crystal; method; ΔH_mix from the Im-3m end members Fe and Co [meV per atom]
B2 CoFe; MACE-MPA-0 (machine-learned potential); -106.1